Calculated properties

According to r2SCAN+rVV10, the etch step (*C)3Si• + C2F6(g) → (*C)3SiF + CF3(CF2)(g) (the dangling bond taking F from C2F6) on 4H-SiC(0001) surface with each topmost Si atom terminated by one H atom (0.98 nm² cell) (remark: on the hexagonally stacked one of this polytype's two terraces) has a highest occupied level of the slab (before the step, relative to vacuum) of -5.37 eV, a lowest unoccupied level of the slab (before the step, relative to vacuum) of -3.63 eV and a change in the cell's outward dipole (at the transition state, from the surface before the step) of 0.05 e Å.